Q: What does optB88-vdW//rev-vdW-DF2 give for the step RuCl* + H* ⟶ HCl* + Ru* on the Ru(0001) slab (remark: the same calculation in rev-vdW-DF2 missed its lab check; probably too high; only an estimate, as no saddle converged)?
A: The activation barrier with respect to the separately adsorbed reactants is 1.91 eV.

Q: What does RPBE//rev-vdW-DF2 give for the reaction Mo((CH3)3CN)2Cl2* + Si* → Mo((CH3)3CN)2Cl* + SiCl* on Mo(110)?
A: The activation barrier with respect to the separately adsorbed reactants is 1.42 eV.

Q: What does r2SCAN+rVV10//rev-vdW-DF2 give for the reaction Rh(EtCp)(cod)* + O* → Rh(cyclo[C(CHCH3)CHCHCHCH])(cod)* + OH* on Rh(111) (cod: 1,5-cyclooctadiene) (remark: the same calculation in rev-vdW-DF2 missed its lab check; the barrier may be too low, as DFT didn't follow the whole path; the slab's lower magnetic state isn't used)?
A: The activation barrier with respect to the separately adsorbed reactants is 0.99 eV.

Task: estimate the RPBE//rev-vdW-DF2 result for TiF_ads + H_ads -> Ti_ads + HF_ads on Al3Ti(110) (Al-terminated) (remark: a lower minimum lies just before the saddle).
Answer: activation barrier with respect to the separately adsorbed reactants 2.21 eV

Task: estimate the optB88-vdW//rev-vdW-DF2 result for CH2CHCH2* + O* -> CH2CHCH* + OH* on Ir (111) (remark: the same calculation in rev-vdW-DF2 missed its lab check; a lower path, on which other bonds change too, may exist).
Answer: activation barrier with respect to the separately adsorbed reactants 1.42 eV

Task: estimate the RPBE//rev-vdW-DF2 result for the Al(CH3)3Cl + RhCl2 → Al(CH3)2Cl + Rh(CH3)Cl2 reaction with all species adsorbed on Al/Rh-terminated RhAl(110) (remark: a pose with a barely broken bond is lower; the saddle is only one stage's, and another may be higher; DFT didn't follow the whole path).
Answer: activation barrier with respect to the separately adsorbed reactants 0.38 eV

Task: estimate the optB88-vdW//rev-vdW-DF2 result for the reaction Si3H8* + F* → SiH3SiH2SiH2* + HF* on Si-terminated IrSi(011) (axes b < a < c) (remark: the same calculation in rev-vdW-DF2 missed its lab check).
Answer: activation barrier with respect to the separately adsorbed reactants 1.69 eV

Q: What does rev-vdW-DF2 give for the reaction of adsorbed C6H6 with adsorbed O to form adsorbed cyclic CCHCHCHCHCH and adsorbed OH on W(110) (remark: this method missed its lab check)?
A: The activation barrier with respect to the separately adsorbed reactants is 1.49 eV.

Task: estimate the rev-vdW-DF2 result for the reaction tmeda* + O* → CH3N(CH3)CH2CHN(CH3)CH3* + OH* on Co(0001) (tmeda: tetramethylethylenediamine) (remark: this method missed its lab check; a lower path, on which other bonds change too, may exist).
Answer: activation barrier with respect to the separately adsorbed reactants 1.39 eV

Q: What does optB88-vdW//rev-vdW-DF2 give for H2* + O* → OH* + H* on an Si-terminated tetragonal-phase MoSi2(112) slab (remark: the same calculation in rev-vdW-DF2 missed its lab check; the surface itself rearranges)?
A: The activation barrier with respect to the separately adsorbed reactants is 0.85 eV.